Au3Y4Zn(110) surface (space group No. 123), film thickness 7.5 Å by r²SCAN+SOC (remark: doubtful) → DOS within ~0.2 eV of E_F 0.791 states/eV per atom
NiSe (space group No. 164), two-dimensional structure, number of layers: 4 by rVV10 → DOS within ~0.2 eV of E_F 0.941 states/eV per atom